First-principles data

We ran r2SCAN-D4/SMD//B3LYP-D4 on the aqueous oxidation of the Si-Sb bond of SiF3-SbH2 (a cluster model of antimony-doped silicon) by peracetic acid (3 extra explicit H2O, [etchant] = 1 M, multistep oxidation pathway) (remark: this method missed its lab check; the change with temperature is unreliable) and found that its log10 of the reaction rate per bond in 1/s from the Eyring equation at 80 °C with 1 M etchant is 6.5.
We ran harmonic transition-state theory on r2SCAN+rVV10//rev-vdW-DF2 on the reaction Si3H8* → SiH3SiH2SiH2* + H* on Ni/Si-terminated NiSi(111) precovered with 1.9 Me-amd per nm² (1.54 nm² cell, Me-amd: N,N'-dimethylacetamidinate) (remark: the same calculation in rev-vdW-DF2 missed its lab check on clean surfaces' barriers; the layer rearranges into a higher form than its reference, and a lower one may exist; the search may have missed a lower arrangement of the layer; the saddle is mainly another motion than the bond's breaking; may be too fast, as any rise to the separated fragments isn't counted; a reactant or product has no intact minimum) and found that its base-10 logarithm of the reaction probability per incident gas molecule at 300 °C, if not blocked by the layer is -4.7.
We ran HSE06-D3(BJ) on r2SCAN+rVV10 geometries on an antiparallel bilayer of CdI2-type ZnBr2 on PtSe2 in AbC CbA stacking (bottom-up stacking notation, uppercase anions, strained into a commensurate 1×1 cell) (remark: not checked against measurements) and found that its electrostatic potential of the top vacuum region relative to the bottom one is 70.2 mV.
We ran rev-vdW-DF2 on the reaction Mo(CH2CHCH2)Cp(CO)2* → Mo(CH2CHCH2)(CO)2* + (Cp)* on Mo(321) precovered with 10.8 O per nm² (lateral cell area: 1.67 nm²) (remark: this method missed its lab check on clean surfaces' barriers; the barrier may be far too high, as the path may not begin at the reactant's lowest pose; the layer rearranges into a higher form than its reference, and a lower one may exist; the path may rise further; any barrier to entering the layer is left out; only an estimate, as no saddle converged) and found that its apparent activation energy relative to the gas-phase reactant is 0.22 eV.
We ran DFT-r2SCAN on interstitial H in amorphous In-Ga-Sn-Zn oxide (In:Ga:Sn:Zn = 2:1:1:2) (145-atom sample no. 5) (remark: a learned potential made the glass; not checked against measurements) and found that its average site energy over all O sites, referenced to the lowest-energy configuration found, q = +1 is 0.83 eV and its energy standard deviation across all O sites, charge +1 is 0.42 eV.
We ran transition-state theory on r2SCAN+rVV10 on one NH3 molecule in amorphous SiO_x network with stoichiometry x = 1.75 (represented by Si40O70) (at one cell's bottleneck, in a ring of 8 Si and 8 O atoms, centred 2.12 Å from the nearest atom of the undisturbed glass, closest contact H to O 2.26 Å) (remark: not checked against measurements; the glass is a bond-switching model; uncertain by an order of magnitude or more; a real film may be far more permeable) and found that its log10 P at 200 °C for that cell (dilute-gas permeability P in mol/(m·s·Pa)) is -22.9, its log10 P at 400 °C for that cell (dilute-gas permeability P in mol/(m·s·Pa)) is -20.6 and its log10 P at 900 °C for that cell (dilute-gas permeability P in mol/(m·s·Pa)) is -18.2.
We ran DD-PBE0 on HSE06 geometries on a Cd dopant on a Ga site paired with a Cd dopant on a Ga site in alpha-GaN (charge +1, spin 3/2, about C1 symmetry, nucleus: Ga with 4 N at 1.90 to 1.96 Å, 4.09 Å from the atom with the most spin) and found that its nuclear quadrupole coupling constant (NQCC) of gallium-69 is 16.0 MHz and its Voronoi spin population of the atom is -0.002 electrons.
We ran rev-vdW-DF2 on the surface reaction SiIOH* → OH* + SiI* on tetragonal MoSi2(110) (Mo/Si termination) (remark: this method missed its lab check) and found that its activation barrier relative to the adsorbed reactant is 0.95 eV.
We ran r2SCAN+rVV10 on the reaction H2(g) + C2H5* → H* + C2H6(g) (exchange with a surface group; the molecule's H atom bonds to the surface group's C atom, and the rest of the molecule stays on the surface) at a surface In atom on otherwise adsorbate-free InN(11-20) surface (H* on an N next to the site, 1.40 nm² cell) (remark: not checked against measurements) and found that its adsorption energy before reaction (negative if bound) is -0.14 eV, its reaction energy from separated reactants to separated products is -0.19 eV, its reaction energy ΔE, separated reactants → adsorbed products (before desorption) is -0.60 eV and its energy needed to release the adsorbed product into the gas phase is 0.41 eV.
When the reaction C(CH3)3* → H* + CH2C(CH3)2(g) (β-hydride elimination; the group's β H atom goes to a surface As atom that is two bonds from its site) at the two atoms of one dimer (As-C(CH3)3 and bare As) on otherwise clean AlAs(001)-c(4×4)β (the block's central dimer, A_cell = 1.28 nm²) is calculated with r2SCAN+rVV10 (remark: the saddle covers only part of the step), the d(H–As) at the TS (bond formed) is 1.98 Å, the TS bond length of the C–H bond that is cleaved is 1.24 Å, the transition-state interatomic distance of the As–C bond broken in the reaction, smaller of two values is 4.15 Å, the TS bond length of the longer of the two As–C bonds that are cleaved is 4.83 Å and the lower bound on the TS imaginary frequency is 1221 cm-1.
We ran CCSD(T)//ωB97X-D3(BJ) on the gas-phase ligand exchange Al(C2H5)2(CH3) + Al(CH3)3 → 2 Al(C2H5)(CH3)2 (remark: not checked against measurements) and found that its reaction enthalpy ΔHr (298 K) is -0.3 kJ/mol.
When a Ni dopant on a La site in hexagonal La2O3 [P-3m1] (charge -1, spin 1, about C3v symmetry, nucleus: Ni with 4 O at 2.00 to 2.03 Å, part of the defect and with the most spin) is calculated with PBEsol on HSE06 geometries, the Voronoi spin population of the atom is 1.565 electrons.